First-principles data

We ran r2SCAN+D4 on CdF4Mg (I41md) and found that its static εr is 6.7.